1. Ba$_{2}$Sc$_{2}$O$_{5}$ (space group Pnma, orthorhombic), temperature: 300 K: r²SCAN 50% thermal conductivity accumulation frequency 48 1/cm, 90% thermal conductivity accumulation frequency 303 1/cm
2. 1T-HfS$_{2}$ (space group P$\bar{3}$m1, trigonal), temperature: 600 K: r2SCAN+rVV10 median velocity of phonons carrying heat along the worst-conducting direction 1.5 km s⁻¹, median relaxation time τ of the heat carriers in the most thermally resistive direction 37 ps
3. Mg3HgO4 (space group Cmmm): r²SCAN one-dimensional r.m.s. amplitude of vibration of magnesium atoms at 298 K 0.079 angstrom, one-dimensional r.m.s. amplitude of vibration of mercury atoms at 298 K 0.073 angstrom, one-dimensional r.m.s. amplitude of vibration of oxygen atoms at 298 K 0.083 angstrom
4. InI (space group Cmcm): r2SCAN+rVV10 rate of change of the top mode's frequency with pressure 8.7 cm-1/GPa, Grueneisen coefficient of the highest-lying vibrational mode 1.90, minimum phonon Gruneisen parameter with a low-frequency cutoff of 50 cm-1 1.0, bulk modulus of elasticity 19 GPa